First-principles data

TaNbMo2 [Cmm2] was studied in GGA-PBEsol, where its min. optical phonon freq. at Γ (imag. as negative) equals 97.82 1/cm.
orthorhombic CrSeBr (chromium selenide bromide) [Pmmn] was studied in r2SCAN+rVV10, where its min. optical phonon freq. at Γ (imag. as negative) equals 73.42 1/cm.